Simulation summary

## LaZrAu$_{2}$Ge$_{2}$ (P$\bar{3}$m1)
r2SCAN meta-GGA results
remark: without LO-TO splitting
ω$_{max}$(Γ): 203 cm⁻¹

## NaAg$_{2}$ScCl$_{6}$ (R$\bar{3}$)
DFT-LDA results
cell volume per atom: 22.1 A^3/atom

## AlRhPdZn (F$\bar{4}$3m)
LDA (VWN) results
average DOS within approximately ±0.2 eV of the Fermi level: 0.443 states/eV per atom
mean magnitude of the group velocity on the Fermi surface: 5.318 10⁵ m/s

## Ag$_{2}$HgPbSe$_{2}$Te$_{2}$ (Fmm2)
DFT (PBEsol) results
bulk elastic modulus: 47 GPa

## SrLaCu$_{2}$P$_{2}$ (P$\bar{3}$m1)
DFT (PBEsol) results
bulk resistivity × MFP, basal plane: 19.23 10⁻¹⁶ Ω m²
bulk resistivity × MFP, c direction: 242.6 10⁻¹⁶ Ω m²
Poisson's ratio from the Hill-averaged bulk and shear moduli: 0.231
longitudinal acoustic velocity (polycrystalline average): 5.335 km s⁻¹
shear sound speed (polycrystalline): 3.157 km s⁻¹
Debye temperature Θ$_{D}$ from the average sound velocity: 385.5 K

## Nb$_{4}$Rh (R$\bar{3}$m)
HSE12s results
average DOS within approximately ±0.2 eV of the Fermi level: 0.624 states/eV per atom

## LaPdAgGa$_{2}$ (I$\bar{4}$m2)
DFT (PBEsol) results
average DOS within approximately ±0.2 eV of the Fermi level: 0.808 states/eV per atom
Hill shear modulus: 20.84 GPa
modulus of elasticity (Hill average): 58.31 GPa
C$_{11}$: 117.8 GPa
C$_{12}$: 76.17 GPa
C$_{13}$: 91.46 GPa

## SrLaCuGa (F$\bar{4}$3m), same cell size and shape as CaLaCuGa
rVV10 results
calculated energy gap: 0.00 eV

## Mo$_{2}$SnN (P6$_{3}$/mmc)
r2SCAN+SOC results
formation energy per atom: -0.02 eV per atom

## Ru$_{2}$ZrGe (P4/mmm)
DFT (PBEsol) results
average DOS within approximately ±0.4 eV of the Fermi level: 0.244 states/eV per atom
frequency of the highest optical mode at Γ in the computed cell: 275.7 cm⁻¹

## La$_{3}$InO (P4/mmm)
HSE06 hybrid DFT results
bulk elastic modulus: 51 GPa

## Na2YAgIBr5 (P1)
DFT (PBEsol) results
formation energy per atom: -1.51 eV per atom

## NiPdAgIn (Pmmm)
r2SCAN meta-GGA results
cell volume per atom: 15.5 A^3/atom

## MgYCu$_{2}$ (P4/mmm), same cell size and shape as MgScCu$_{2}$
HSE06 hybrid DFT results
calculated energy gap: 0.00 eV

## GaAlInB$_{2}$N$_{5}$ (Cm), ε$_{biax}$ = -0.8% in the (001) plane
HSE06 hybrid DFT results
calculated energy gap: 3.20 eV

## Rb2SnH6 (Fm-3m), on the lattice of K2SnH6
AM05 results
calculated energy gap: 1.29 eV